Simulation summary

compound  method  remark  result
Pt(111)/HfO2(110) (polar orthorhombic hafnia type)  r2SCAN+rVV10  -  interface distance d_int 2.12 Å
Ti(0001) (P6_3/mmc) contact on 6H SiC(10-10)  r2SCAN+rVV10 with HSE06 band edges  this method failed a lab check: a barrier's change between two metals on one substrate  ΦBn 0.98 eV; ΦBp 1.94 eV
a-Al2O3 covered by crystalline Al3Hf, with 2 O/nm² at the interface  r2SCAN with HSE06 band edges  a learned potential made the glass; doubtful  ΦBp 4.925 eV
La/InAlP2(001) stack  DFT (r2SCAN)  -  interfacial energy -2.93 J m-2
Sc2C(01-11) (P-3m1)/GaP(110) (F-43m) interface  r2SCAN+rVV10  -  minimum atom–atom distance between film and substrate 1.83 Å; interface dipole potential -1.01 eV
Mo(110)/scheelite-structured PbWO4(001)  r2SCAN+rVV10  -  interface distance d_int 1.72 Å
WS2(0001) (P6_3/mmc) covered by MoSe2(0001) (P6_3/mmc)  r2SCAN+rVV10 with HSE06 band edges  -  valence band offset of the film with respect to the substrate 0.26 eV; conduction band offset of the film with respect to the substrate 0.16 eV
Ag(001)/TaN(110) (rock salt type)  r2SCAN+rVV10  -  interface distance d_int 2.17 Å
SrTiO3/NaNbO3 on KTaO3(001)  a dielectric-dependent hybrid + SOC  this method failed a lab check: barrier for electrons  conduction band offset of the second layer with respect to the first layer -0.342 eV
a-HfO2 covered by Ti  DFT (r2SCAN)  a learned potential made the glass; this method failed a lab check: effective work function on HfO₂  gate electrode EWF 3.539 eV
crystalline Re3W on amorphous HfO2 with 4.5 O/nm² between them  DFT (r2SCAN)  a learned potential made the glass  metal work function after separation from the dielectric 5.323 eV; work of separation W_sep without relaxation 2.257 J m-2
LaScO3/LaGa0.75Sc0.25O3 heterojunction on a (001) LaGa0.75Sc0.25O3 substrate  a dielectric-dependent hybrid + SOC  this method failed a lab check: barrier for electrons  conduction band offset of the second layer with respect to the first layer 0.190 eV